According to DFT (r2SCAN), ZrN (space group Fm-3m, cubic) (under equibiaxial tensile strain in the (111) plane, relaxed along the normal) (remark: past the first instability in r2SCAN) has an in-plane normal stress along [1-10] at maximum stress (tension positive) of 46.8 GPa, an in-plane normal stress perpendicular to [1-10] at maximum stress (tension positive) of 46.8 GPa, a d_min(Zr–N) at peak stress (neighbor pairs of the unstrained lattice) of 2.48 Å and a maximum Zr–N bond length at peak stress (bonds as defined in the unstrained crystal) of 2.48 Å.